At the DFT (LDA) level, a sheet of ZrTaSnSe2S4 (remark: doubtful: it includes the strain energy of another functional's geometry) shows an enthalpy of mixing from the two-dimensional end members ZrTaSnS₆ and ZrTaSnSe₆ of the same structure type of -1.465 meV atom⁻¹.